At the r²SCAN level, vanadium diffusion via vacancies in orthorhombic Si2 Zr1 [Cmcm] (on Zr's site, paired with a Zr vacancy, axes c < a < b) shows a Q_Bader(V), lowest-energy state of 0.96 e, a m_V, lowest-energy state of 0 Bohr magnetons, a ΔV_rel (ground state) of -19.5 Å³ and a shortest V-Si distance in the lowest-energy state of 2.54 Å.